Relaxed structures from a DFT study of P on As's site at the Ga core of the Lomer edge dislocation in GaAs (F-43m)

They can include metastable forms and reference structures, such as a clean host or a free molecule. Learned potentials proposed many of the starting structures, and made any amorphous part.

The defect in the dipole's cell (As279Ga280P), relaxed in r2SCAN:
560
Lattice="19.9079 -20.1493 -2.0116 19.9108 20.1493 1.9971 0 0 16.0337" pbc="T T T"
Ga 19.95 -18.004 -0.007
As 22.042 -16.566 -0.009
As 18.073 -16.513 -0.008
Ga 24.431 -12.287 -0.009
Ga 20.439 -12.25 -0.008
Ga 16.544 -12.141 -0.006
Ga 12.63 -11.977 -0.005
As 26.511 -10.888 -0.011
As 18.53 -10.754 -0.007
As 22.453 -10.814 -0.009
As 10.615 -10.672 -0.004
As 14.637 -10.677 -0.006
Ga 8.632 -6.672 -0.003
Ga 12.596 -6.671 -0.005
Ga 16.494 -6.561 -0.006
Ga 20.366 -6.476 -0.008
Ga 24.377 -6.471 -0.01
Ga 28.469 -6.381 -0.011
Ga 32.583 -6.381 -0.012
As 10.613 -5.359 -0.004
As 6.728 -5.22 -0.003
As 14.5 -5.219 -0.005
As 18.354 -5.037 -0.007
As 22.318 -5.029 -0.008
As 26.357 -4.977 -0.01
As 34.695 -4.977 -0.012
As 30.526 -4.857 -0.011
Ga 9.36 -1.194 -0.004
Ga 11.806 -1.212 -0.005
Ga 5.613 -0.784 -0.001
Ga 15.675 -0.821 -0.007
Ga 1.554 -0.744 -0.001
Ga 19.691 -0.743 -0.007
Ga 23.728 -0.7 -0.009
Ga 37.329 -0.699 -0.014
Ga 27.82 -0.622 -0.01
Ga 33.235 -0.621 -0.012
Ga 8.159 1.863 1.946
As 19.554 -19.405 1.997
Ga 18.291 -15.096 1.997
Ga 22.258 -15.144 1.996
As 20.329 -13.674 1.996
As 24.351 -13.747 1.991
As 16.476 -13.519 1.998
Ga 18.529 -9.36 1.998
Ga 22.454 -9.369 1.995
Ga 26.501 -9.397 1.994
Ga 10.615 -9.329 2
Ga 14.625 -9.331 1.998
As 8.606 -8.014 2.001
As 12.623 -8.013 1.999
As 16.576 -7.931 1.998
As 20.47 -7.901 1.996
As 24.464 -7.932 1.994
As 28.512 -7.879 1.993
Ga 10.611 -4.02 1.994
Ga 6.845 -3.857 2
Ga 14.377 -3.854 1.997
Ga 18.158 -3.624 1.997
Ga 22.13 -3.597 1.996
Ga 26.221 -3.521 1.994
Ga 34.832 -3.521 1.992
Ga 30.527 -3.363 1.993
As 8.787 -2.5 1.994
As 12.43 -2.499 1.991
As 5.132 -2.198 1.991
As 16.108 -2.213 1.997
As 20.048 -2.149 1.997
As 24.059 -2.119 1.995
As 36.994 -2.118 1.991
As 28.224 -2.025 1.994
As 32.829 -2.024 1.992
Ga 13.045 1.912 1.996
Ga 4.051 2.097 2.002
Ga 17.179 2.098 1.997
Ga 21.192 2.145 1.996
Ga 25.13 2.205 1.996
Ga 35.924 2.206 1.991
Ga 28.793 2.681 1.993
Ga 32.259 2.68 1.993
As 10.608 3.088 1.991
As 6.24 3.453 1.99
As 14.992 3.466 1.998
As 19.098 3.583 1.997
As 23.069 3.636 1.996
As 26.77 3.932 1.994
As 34.282 3.932 1.992
As 30.526 4.277 1.993
Ga 8.6 7.713 1.999
Ga 12.634 7.713 1.999
Ga 16.711 7.864 1.998
Ga 20.704 7.899 1.997
Ga 24.598 8.008 1.995
Ga 28.511 8.171 1.994
As 10.617 9.239 2
As 14.63 9.262 1.999
As 18.69 9.336 1.998
As 22.611 9.396 1.996
As 26.504 9.472 1.995
Ga 24.647 13.588 1.995
Ga 16.767 13.679 1.999
Ga 20.777 13.675 1.997
As 18.826 15.122 1.998
As 22.79 15.115 1.997
Ga 19.949 -18.004 4.001
As 22.043 -16.567 4
As 18.072 -16.512 4.001
Ga 20.439 -12.251 4
Ga 24.434 -12.291 3.997
Ga 16.544 -12.141 4.002
Ga 12.63 -11.977 4.003
As 26.512 -10.889 3.997
As 18.531 -10.754 4.002
As 22.455 -10.817 3.998
As 10.615 -10.672 4.004
As 14.637 -10.677 4.003
Ga 8.633 -6.671 4.004
Ga 12.595 -6.669 4.002
Ga 16.494 -6.56 4.001
Ga 20.367 -6.477 4.001
Ga 24.378 -6.471 3.999
Ga 28.469 -6.381 3.998
Ga 32.583 -6.381 3.997
As 10.613 -5.353 4
As 6.728 -5.219 4.003
As 14.499 -5.218 4
As 18.354 -5.037 4.001
As 22.318 -5.029 4
As 26.357 -4.978 3.998
As 34.695 -4.977 3.996
As 30.526 -4.857 3.997
Ga 9.396 -1.236 4.004
Ga 11.83 -1.234 4.004
Ga 5.556 -0.823 4.005
Ga 15.677 -0.821 4.002
Ga 1.542 -0.741 4.008
Ga 19.692 -0.743 4.001
Ga 23.728 -0.7 4
Ga 37.324 -0.699 3.995
Ga 27.819 -0.622 3.998
Ga 33.233 -0.622 3.996
As 7.746 0.528 3.99
As 13.481 0.531 4.001
As 3.677 0.693 4.007
As 17.555 0.694 4.001
As 21.586 0.744 4
As 25.623 0.816 4
As 35.43 0.817 3.994
As 29.282 1.343 3.998
As 31.769 1.343 3.997
Ga 10.612 4.619 3.997
Ga 6.409 4.896 4.001
Ga 14.831 4.908 4.002
Ga 18.885 5.007 4.001
Ga 22.852 5.053 4.001
Ga 26.68 5.306 3.998
Ga 34.372 5.306 3.996
Ga 30.526 5.578 3.997
As 8.582 6.207 4.002
As 12.649 6.205 4.001
As 16.795 6.41 4.002
As 20.814 6.476 4.001
As 24.666 6.631 3.999
As 28.517 6.837 3.998
As 32.536 6.838 3.996
Ga 10.617 10.743 4.004
Ga 14.643 10.752 4.003
Ga 18.69 10.782 4.002
Ga 22.613 10.79 4
Ga 26.516 10.817 3.999
As 16.679 12.218 4.003
As 24.565 12.218 3.999
As 12.631 12.271 4.004
As 20.673 12.251 4.001
Ga 22.992 16.533 3.996
Ga 19.016 16.554 4.002
As 21.098 18.003 4.001
As 19.553 -19.405 6.006
Ga 18.29 -15.096 6.005
Ga 22.256 -15.144 6.004
As 20.328 -13.674 6.005
As 24.346 -13.742 6.003
As 16.475 -13.518 6.007
Ga 18.529 -9.36 6.006
Ga 22.456 -9.371 6.003
Ga 26.501 -9.399 6.002
Ga 10.615 -9.329 6.008
Ga 14.625 -9.33 6.006
As 8.607 -8.013 6.009
As 12.622 -8.012 6.006
As 16.577 -7.931 6.006
As 20.472 -7.902 6.005
As 24.465 -7.932 6.003
As 28.512 -7.879 6.002
Ga 10.614 -4.026 6.008
Ga 6.845 -3.861 6.009
Ga 14.385 -3.861 6.007
Ga 18.16 -3.625 6.005
Ga 22.131 -3.597 6.004
Ga 26.222 -3.522 6.002
Ga 34.831 -3.521 6.001
Ga 30.526 -3.363 6.001
As 8.79 -2.509 6.008
As 12.439 -2.51 6.007
As 5.12 -2.212 6.011
As 16.11 -2.213 6.006
As 20.049 -2.149 6.005
As 24.059 -2.119 6.004
As 36.992 -2.118 5.999
As 28.224 -2.025 6.002
As 32.828 -2.025 6.001
Ga 8.182 1.906 6.002
Ga 13.051 1.908 6.006
Ga 4.051 2.095 6.011
Ga 17.18 2.097 6.005
Ga 21.192 2.145 6.004
Ga 25.13 2.205 6.004
Ga 35.923 2.206 5.999
Ga 28.792 2.681 6.002
Ga 32.259 2.681 6.001
As 10.615 3.101 6.007
As 6.239 3.462 6.01
As 14.993 3.466 6.007
As 19.098 3.583 6.006
As 23.069 3.637 6.005
As 26.77 3.933 6.003
As 34.281 3.932 6
As 30.526 4.278 6.001
Ga 8.601 7.712 6.008
Ga 12.633 7.712 6.006
Ga 16.711 7.864 6.006
Ga 20.704 7.899 6.005
Ga 24.598 8.008 6.004
Ga 28.511 8.172 6.002
As 10.617 9.238 6.008
As 14.63 9.261 6.007
As 18.689 9.336 6.006
As 22.611 9.396 6.004
As 26.504 9.472 6.003
Ga 24.646 13.589 6.002
Ga 16.767 13.679 6.007
Ga 20.778 13.677 6.004
As 18.826 15.122 6.006
As 22.791 15.118 6.001
Ga 19.949 -18.004 8.01
As 22.043 -16.567 8.009
As 18.072 -16.512 8.009
Ga 20.439 -12.25 8.009
Ga 24.434 -12.291 8.01
Ga 16.543 -12.14 8.011
Ga 12.63 -11.976 8.012
As 26.512 -10.889 8.007
As 18.531 -10.754 8.011
As 22.455 -10.817 8.009
As 10.615 -10.671 8.013
As 14.637 -10.675 8.011
Ga 8.633 -6.672 8.014
Ga 12.597 -6.671 8.012
Ga 16.496 -6.563 8.011
Ga 20.367 -6.477 8.008
Ga 24.378 -6.471 8.007
Ga 28.469 -6.381 8.006
Ga 32.583 -6.381 8.005
As 10.615 -5.358 8.013
As 6.728 -5.221 8.014
As 14.503 -5.222 8.012
As 18.355 -5.038 8.009
As 22.318 -5.029 8.008
As 26.357 -4.978 8.006
As 34.694 -4.977 8.005
As 30.526 -4.857 8.005
Ga 9.398 -1.236 8.012
Ga 11.833 -1.237 8.013
Ga 5.553 -0.822 8.015
Ga 15.679 -0.822 8.01
Ga 1.54 -0.743 8.016
Ga 19.692 -0.743 8.009
Ga 23.728 -0.7 8.008
Ga 37.323 -0.699 8.003
Ga 27.82 -0.622 8.007
Ga 33.232 -0.622 8.005
As 7.75 0.53 8.015
As 13.482 0.529 8.011
As 3.676 0.693 8.016
As 17.555 0.694 8.009
As 21.587 0.744 8.009
As 25.623 0.816 8.008
As 35.429 0.817 8.003
As 29.282 1.343 8.006
As 31.769 1.343 8.005
Ga 10.616 4.627 8.013
Ga 6.403 4.906 8.014
Ga 14.832 4.907 8.011
Ga 18.885 5.007 8.01
Ga 22.852 5.053 8.009
Ga 26.68 5.306 8.007
Ga 34.372 5.306 8.005
Ga 30.526 5.578 8.006
As 8.582 6.209 8.013
As 12.651 6.208 8.012
As 16.796 6.41 8.011
As 20.814 6.476 8.01
As 24.666 6.631 8.008
As 28.517 6.838 8.007
As 32.535 6.838 8.005
Ga 10.617 10.742 8.013
Ga 14.642 10.751 8.012
Ga 18.69 10.782 8.01
Ga 22.613 10.791 8.008
Ga 26.516 10.819 8.007
As 16.678 12.218 8.011
As 24.565 12.219 8.007
As 12.631 12.27 8.012
As 20.673 12.251 8.009
Ga 22.983 16.526 8.009
Ga 19.013 16.553 8.01
As 21.094 18.001 8.009
As 19.554 -19.405 10.014
Ga 18.291 -15.096 10.014
Ga 22.258 -15.144 10.013
As 20.329 -13.674 10.013
As 24.351 -13.747 10.016
As 16.476 -13.518 10.015
Ga 18.528 -9.359 10.015
Ga 22.454 -9.369 10.012
Ga 26.501 -9.397 10.011
Ga 10.615 -9.328 10.018
Ga 14.624 -9.329 10.016
As 8.607 -8.012 10.019
As 12.622 -8.011 10.018
As 16.576 -7.93 10.016
As 20.47 -7.901 10.013
As 24.464 -7.932 10.011
As 28.512 -7.879 10.01
Ga 10.615 -4.026 10.018
Ga 6.844 -3.861 10.018
Ga 14.385 -3.861 10.017
Ga 18.16 -3.625 10.013
Ga 22.13 -3.597 10.012
Ga 26.221 -3.521 10.011
Ga 34.831 -3.521 10.009
Ga 30.526 -3.363 10.01
As 8.79 -2.51 10.016
As 12.439 -2.51 10.018
As 5.12 -2.212 10.02
As 16.11 -2.213 10.015
As 20.049 -2.149 10.014
As 24.059 -2.119 10.012
As 36.992 -2.119 10.007
As 28.224 -2.025 10.011
As 32.828 -2.025 10.009
Ga 8.183 1.909 10.027
Ga 13.051 1.908 10.016
Ga 4.052 2.095 10.021
Ga 17.18 2.097 10.014
Ga 21.192 2.145 10.013
Ga 25.13 2.205 10.013
Ga 35.923 2.206 10.007
Ga 28.792 2.681 10.011
Ga 32.259 2.681 10.009
As 10.616 3.101 10.018
As 6.239 3.463 10.019
As 14.993 3.466 10.016
As 19.098 3.583 10.014
As 23.069 3.637 10.013
As 26.77 3.933 10.011
As 34.281 3.932 10.009
As 30.526 4.278 10.01
Ga 8.601 7.712 10.019
Ga 12.633 7.711 10.018
Ga 16.712 7.864 10.015
Ga 20.704 7.9 10.014
Ga 24.598 8.009 10.012
Ga 28.512 8.173 10.011
As 10.617 9.238 10.018
As 14.63 9.261 10.017
As 18.69 9.337 10.015
As 22.611 9.397 10.012
As 26.504 9.473 10.012
Ga 24.645 13.587 10.012
Ga 16.766 13.679 10.016
Ga 20.775 13.674 10.014
As 18.824 15.122 10.014
As 22.787 15.113 10.013
Ga 19.95 -18.004 12.018
As 22.042 -16.566 12.017
As 18.073 -16.512 12.018
Ga 24.431 -12.287 12.015
Ga 20.439 -12.25 12.017
Ga 16.544 -12.141 12.019
Ga 12.63 -11.977 12.02
As 26.511 -10.888 12.015
As 18.53 -10.754 12.019
As 22.453 -10.815 12.016
As 10.615 -10.672 12.021
As 14.637 -10.677 12.02
Ga 8.633 -6.67 12.024
Ga 12.594 -6.668 12.022
Ga 16.494 -6.56 12.021
Ga 20.366 -6.476 12.017
Ga 24.377 -6.471 12.015
Ga 28.469 -6.381 12.014
Ga 32.583 -6.381 12.014
As 10.612 -5.352 12.027
As 6.728 -5.219 12.024
As 14.499 -5.218 12.024
As 18.354 -5.037 12.018
As 22.318 -5.029 12.017
As 26.357 -4.977 12.015
As 34.695 -4.977 12.013
As 30.526 -4.857 12.014
Ga 9.396 -1.237 12.02
Ga 11.83 -1.234 12.021
Ga 5.555 -0.824 12.026
Ga 15.677 -0.821 12.019
Ga 1.542 -0.741 12.024
Ga 19.692 -0.743 12.018
Ga 23.728 -0.7 12.016
Ga 37.324 -0.699 12.011
Ga 27.82 -0.622 12.015
Ga 33.233 -0.622 12.013
As 7.746 0.527 12.038
As 13.481 0.531 12.021
As 3.678 0.693 12.026
As 17.555 0.694 12.018
As 21.586 0.744 12.017
As 25.623 0.816 12.017
As 35.43 0.817 12.011
As 29.282 1.343 12.015
As 31.769 1.343 12.013
Ga 10.611 4.619 12.028
Ga 6.409 4.896 12.028
Ga 14.831 4.908 12.02
Ga 18.885 5.007 12.018
Ga 22.852 5.053 12.017
Ga 26.68 5.306 12.015
Ga 34.372 5.306 12.013
Ga 30.527 5.578 12.014
As 8.582 6.207 12.024
As 12.648 6.205 12.024
As 16.795 6.41 12.02
As 20.814 6.476 12.018
As 24.666 6.631 12.016
As 28.517 6.838 12.015
As 32.536 6.838 12.013
Ga 10.617 10.743 12.022
Ga 14.643 10.752 12.021
Ga 18.69 10.782 12.02
Ga 22.613 10.791 12.017
Ga 26.516 10.819 12.016
As 16.679 12.218 12.02
As 24.565 12.219 12.017
As 12.631 12.271 12.021
As 20.673 12.252 12.019
Ga 22.983 16.525 12.018
Ga 19.013 16.553 12.019
As 21.094 18.001 12.018
As 19.564 -19.406 14.022
Ga 18.29 -15.096 14.022
Ga 22.256 -15.143 14.021
As 20.327 -13.673 14.021
As 24.345 -13.739 14.02
As 16.475 -13.519 14.023
Ga 18.528 -9.359 14.023
Ga 22.454 -9.368 14.02
Ga 26.5 -9.397 14.019
Ga 10.615 -9.329 14.026
Ga 14.625 -9.33 14.024
As 8.606 -8.014 14.027
As 12.623 -8.013 14.025
As 16.576 -7.931 14.024
As 20.47 -7.901 14.022
As 24.464 -7.931 14.02
As 28.512 -7.878 14.019
Ga 10.611 -4.018 14.032
Ga 6.845 -3.857 14.027
Ga 14.378 -3.854 14.028
Ga 18.158 -3.624 14.022
Ga 22.13 -3.597 14.021
Ga 26.221 -3.521 14.019
Ga 34.832 -3.521 14.017
Ga 30.527 -3.363 14.018
As 8.787 -2.499 14.032
As 12.431 -2.499 14.034
As 5.132 -2.198 14.04
As 16.108 -2.212 14.023
As 20.048 -2.149 14.022
As 24.059 -2.119 14.021
As 36.994 -2.118 14.016
As 28.224 -2.025 14.019
As 32.829 -2.025 14.017
Ga 13.046 1.912 14.026
Ga 4.052 2.098 14.03
Ga 17.179 2.098 14.022
Ga 21.192 2.145 14.021
Ga 25.129 2.205 14.021
Ga 35.924 2.206 14.015
Ga 28.793 2.681 14.019
Ga 32.259 2.681 14.017
As 10.606 3.088 14.035
As 6.242 3.452 14.038
As 14.992 3.466 14.024
As 19.098 3.583 14.022
As 23.069 3.637 14.022
As 26.77 3.932 14.019
As 34.282 3.932 14.017
As 30.526 4.278 14.018
Ga 8.6 7.713 14.028
Ga 12.634 7.713 14.025
Ga 16.711 7.864 14.024
Ga 20.704 7.9 14.022
Ga 24.598 8.008 14.02
Ga 28.511 8.172 14.019
As 10.617 9.239 14.026
As 14.631 9.262 14.025
As 18.69 9.336 14.024
As 22.611 9.396 14.021
As 26.504 9.472 14.02
Ga 24.646 13.589 14.021
Ga 16.767 13.679 14.024
Ga 20.778 13.677 14.024
As 18.826 15.122 14.023
As 22.791 15.118 14.026
Ga 8.162 1.863 14.081
P 7.755 0.518 16.031
As 13.48 0.532 16.027
As 3.698 0.693 16.033
As 17.553 0.694 16.026
As 21.586 0.744 16.025
As 25.623 0.816 16.025
As 35.433 0.817 16.02
As 29.283 1.343 16.023
As 31.77 1.343 16.022
Ga 10.618 4.623 16.03
Ga 6.399 4.908 16.03
Ga 14.832 4.908 16.028
Ga 18.885 5.007 16.027
Ga 22.852 5.053 16.026
Ga 26.68 5.306 16.024
Ga 34.372 5.306 16.021
Ga 30.526 5.578 16.022
As 8.582 6.207 16.03
As 12.651 6.209 16.029
As 16.796 6.411 16.028
As 20.814 6.476 16.026
As 24.666 6.631 16.024
As 28.517 6.837 16.023
As 32.536 6.838 16.022
Ga 10.617 10.744 16.03
Ga 14.643 10.753 16.029
Ga 18.69 10.782 16.028
Ga 22.613 10.79 16.025
Ga 26.516 10.818 16.024
As 16.679 12.219 16.028
As 24.565 12.218 16.025
As 12.631 12.271 16.029
As 20.673 12.251 16.027
Ga 22.991 16.534 16.031
Ga 19.015 16.554 16.027
As 21.097 18.003 16.026
